First-principles data

| Compound | Symmetry | System | Theory | Volume [Å³/atom] |
|---|---|---|---|---|
| tetragonal WPd2Pt | I4/mmm, No. 139 | +1.5% biaxial strain in the (001) plane | MACE-MPA-0 (machine-learned potential) | 15.5 |
| cubic Rh2AgGe | Pm-3m, No. 221 | - | r2SCAN | 14.6 |